compound; symmetry; case; method; remark; result; expt.
Hf1 Nb5 O24 Sc6; P-1, No. 2; -; DFT-r2SCAN; -; "elastic shear modulus 68 GPa; Young's modulus of elasticity 180 GPa"; -
B1 Li1 O5 Te1; P-1, No. 2; -; DD-RSH-CAM with spin-orbit coupling; -; theoretical lowest direct band-to-band transition energy minus band gap in DD-RSH-CAM 0.00 eV; -
Ir2 Mo4 N3; P6_3/mmc, No. 194; -; DFT-r2SCAN; -; ΔHf -0.40 eV/atom; -
Bi1 K3 O1; Cm, No. 8; -; DFT-HSE06; -; "theoretical min. direct gap 1.25 eV; theoretical band gap including spin-orbit coupling 0.82 eV"; -
Al1 Cu2 Ga1 Te4; I-4, No. 82; -; r²SCAN+rVV10; -; atomic volume 27.0 Å^3/atom; -
In1 Pt1 (10-10); P6_3/mmc, No. 194; -; DFT-r2SCAN; -; electron work function 4.09 eV; -
Ba2 In2 Mg1 Se6; C2/m, No. 12; -; r²SCAN+rVV10; -; "density ρ 5.30 g cm⁻³; cohesive energy per atom 3.95 eV/atom"; -
Al2 Th1 (105); I4_1/amd, No. 141; -; DFT-r2SCAN; -; electron work function 4.06 eV; -
TaIrB3; Cmcm; (111) surface; DFT-r2SCAN; -; specific surface energy 1.78 J/m²; -
LiP3; Pmn21; -; r²SCAN+rVV10; -; atomic volume 19.2 Å^3/atom; -
Ba6 Cs1 O21 Zr7; P6_3/mmc, No. 194; -; DFT-r2SCAN; the magnetic order is undecided; magnetic moment per atom 0.03 μ_B/atom; -
La2 Ru2 Sn1; C2/c, No. 15; -; DFT-r2SCAN; -; "elastic shear modulus 27 GPa; Young's modulus of elasticity 74 GPa"; -
Ba16TiOsW6O40; Cm; (10-1) surface; DFT-r2SCAN; may be polar; specific surface energy 0.58 J/m²; -
Ge2 Si1 (102); I4/mmm, No. 139; -; DFT-r2SCAN; -; specific surface energy 0.99 J/m²; -
Hf2 O3 S1; P4/nmm, No. 129; -; r²SCAN+rVV10; -; "elastic shear modulus 113 GPa; Young's modulus of elasticity 291 GPa"; -
Cd1 Li2 S4 Si1; P-42_1m, No. 113; -; DFT-r2SCAN; -; "density ρ 2.79 g cm⁻³; energy relative to competing phases 37 meV atom⁻¹; cohesive energy per atom 3.68 eV/atom"; Cd1 Li2 S4 Si1 (orthorhombic, Pmn21): density = 2.88 g/cm³ (X-ray density)
Cu3 Mg2 O6 Ta1; P6_3/mcm, No. 193; -; DFT-r2SCAN; -; magnetic moment per atom 0.00 μ_B/atom; -
Li47 Mo1 O24; Pm, No. 6; -; DFT-r2SCAN; -; theoretical band-gap energy 1.78 eV; -
C2 Hf1 W1; R3m, No. 160; -; DFT-r2SCAN; -; magnetic moment per atom 0.00 μ_B/atom; -
Ca4Nb2O9; P21/c; -; DFT-r2SCAN; -; magnetic moment per atom 0.00 μ_B/atom; -
Zr4Al3C5Bi2; R3m; -; DFT-r2SCAN; -; "density ρ 6.89 g cm⁻³; energy relative to competing phases 17 meV atom⁻¹; cohesive energy per atom 6.07 eV/atom; electronic density of states at the Fermi level N(EF) 0.15 per eV per atom"; -
Cd1 K1 Pt4 Si2; I-42m, No. 121; -; DFT-r2SCAN; -; "density ρ 8.38 g cm⁻³; cohesive energy per atom 4.64 eV/atom; electronic density of states at the Fermi level N(EF) 0.247 per eV per atom"; -
Sr12GeAs3N4; Im-3; -; DFT-r2SCAN; -; "density ρ 4.39 g cm⁻³; energy relative to competing phases 22 meV atom⁻¹; cohesive energy per atom 3.64 eV/atom; electronic density of states at the Fermi level N(EF) 0.42 per eV per atom"; -
As1 Hf1 Rb1 S1; R3m, No. 160; -; DFT-r2SCAN; -; "density ρ 6.00 g cm⁻³; energy relative to competing phases 39 meV atom⁻¹; cohesive energy per atom 4.55 eV/atom"; -